First-principles data

* C3HfMoTa2 (R3m): PBEsol (remark: without LO-TO splitting) highest optical phonon frequency at Γ 708 cm⁻¹
* Ca3Pd2Au, (110) film, about 7 Å thick, with Ag for the outermost Au: PBEsol mean density of states in a window of roughly ±0.2 eV centred on EF 0.337 states/eV per atom
* BaFeSi3 (100) (I4mm), 8.5 Å slab: r²SCAN magnetic moment per atom 0.41 μB/atom
* Br3IPdRb2 (Amm2): PBEsol electron effective mass m* 0.74 m_0